Calculated properties

TaNbF8 (Cmmm) by HSE06+D3(BJ) -> shear modulus (Hill average) 32.28 GPa, Young's modulus (Hill average) 77.93 GPa, highest zone-centre vibration of the computed cell 680.4 cm⁻¹, energy of mixing from NbF4 and TaF4 in the I4/mmm structure -50.74 meV/atom, Poisson's ratio (Hill average) 0.207